DFT results

When B4N3Sb (space group Amm2) is calculated with r2SCAN+rVV10, the mass density is 2.839 g cm⁻³, the mean nearest-neighbour (NN) spacing is 1.533 Å, the a-axis lattice constant is 2.642 Å, the c is 13.45 Å and the mean distance between the antimony site and the 3 closest atoms is 2.320 Å.